Calculated properties

L12 Pt3Zn [Pm-3m] was studied in CHGNet 0.3.0 (machine-learned potential), where its longitudinal sound speed in the polycrystalline material equals 3.730 km s⁻¹, its transverse elastic wave velocity in the polycrystal equals 1.272 km s⁻¹ and its Debye temperature from elastic wave velocities equals 173.8 K. Within DFT (PBEsol), Al₆P₂AsSb₃ [Pmm2, #25] is found to have a longitudinal sound speed in the polycrystalline material of 5.503 km s⁻¹, a transverse elastic wave velocity in the polycrystal of 3.057 km s⁻¹ and a Debye temperature from elastic wave velocities of 347.0 K. ordered Sn₀.₅Ge₀.₅ [P6₃/mmc, #194] was studied in DFT (r2SCAN), where its longitudinal sound speed in the polycrystalline material equals 3.626 km s⁻¹, its transverse elastic wave velocity in the polycrystal equals 1.777 km s⁻¹ and its Debye temperature from elastic wave velocities equals 206.0 K. YVO₃ [Pm3̄m, #221] was studied in PET-OMat-S (machine-learned potential) (remark: not the ground state), where its longitudinal sound speed in the polycrystalline material equals 6.859 km s⁻¹, its transverse elastic wave velocity in the polycrystal equals 3.323 km s⁻¹ and its Debye temperature from elastic wave velocities equals 488.7 K.